formula  space group  system  functional  remark  M_tot per cell [μB]  maximum local spin moment [μB]
cubic InP  F-43m, #216  Ir_In defect, 1 in 16  r2SCAN  doubtful: the moment doesn't fit the electron count, so bands are partly filled on this k-mesh  0.668  0.262